First-principles data

wurtzite GaN in P63mc, Ca on Ga's site next to Mg on Ga's site, charge -1, spin 1/2, about Cs symmetry, nucleus: Ga with 4 N at 1.93 to 1.94 Å, 1.93 Å from the atom with the most spin, mean of 2 alike by PBEsol on HSE06 geometries → quadrupole coupling eQVzz/h of ⁶⁹Ga 8.51 MHz, net spin on the atom (in its Voronoi cell) -0.002 electrons